First-principles data

At the r²SCAN+rVV10 level, the (331) surface of LiZnP [F-43m] shows a surface formation energy of 0.82 J m-2.
According to r²SCAN, V2Ca2O7 [P2_1/c] has a net magnetization of 0.00 μB per atom.
At the r²SCAN+rVV10 level, K3Nb(O2)4 [I-42m] shows a G of 21 GPa and a modulus of elasticity of 54 GPa.
According to r²SCAN with independent particles and HSE06's gap, at long wavelengths, SnMg15B144N16 [R3m] (gap: HSE06, wavelength: 589, thickness: 500) has an independent-particle refractive index in the long-wavelength limit of 2.69 and an IPA birefringence Δn(0) in the static limit of 0.065.
According to r²SCAN, the Al3Ti2Zr3 (10-10) surface [P6_3/mcm] has a surface formation energy of 1.84 J m-2.
According to HSE06, monoclinic double perovskite MnSr2TeO6 has a largest site-resolved magnetic moment of 4.22 μB, a μ_0M_s of 0.00 T and a magnetic energy difference ΔE = E_other − E_FM (lowest-energy other order) of -20 meV per magnetic atom.
According to r²SCAN, HfO2 [P42/nmc] has a self-trapped hole (STH) level above E_v of 2.12 eV, a STH binding energy of 0.58 eV and an O-site self-trapped hole (STH) level above the valence band edge of 2.12 eV.
At the lattice dynamics at Γ (perturbation theory in HSE06, with r²SCAN's k-mesh correction) level, LiInF4 [Pbcn] shows a lowest zone-center optical phonon frequency of 59 cm^-1 and a highest zone-centre vibrational wavenumber excluding the longitudinal-optical (LO) shift of 564 cm^-1.